Calculated properties

When F-43m GaSb(110) on Fm-3m BaS(100) is calculated with r2SCAN+rVV10, the work of interfacial separation is 0.324 J m-2, the closest atomic contact across the interface is 2.41 angstrom and the dipole potential step across the interface is 1.51 eV.